Compound  Symmetry  Case  Theory  Electronic density of states near the Fermi level (within about 0.2 eV) [states/eV per atom]
Ca5PdAg4  P4/mmm  (101) surface, 10.6 Å film  DFT-PBEsol  0.557